LaYH6O6 [P-6], -2.4% biaxial strain in the (0001) plane by DFT-r2SCAN -> volume 9 Å³ per atom
Hf2Zr2NbC3N2 [Imm2], ε_biax = -4.5% in the (100) plane by DFT-r2SCAN -> volume 11 Å³ per atom
tantalum niobium nitride Ta3Nb5N8 [P3m1], uniaxially strained by +1% along [0001] by DFT-r2SCAN -> volume 11 Å³ per atom
SiGe5N8 [Pm], +0.8% biaxial strain in the (001) plane by DFT-r2SCAN -> volume 12 Å³ per atom